First-principles data

Zn2CoMnO4 (space group Pm) was studied in r²SCAN+U (remark: the magnetic order is undecided), where its magnetization M equals 0.25 μB/atom.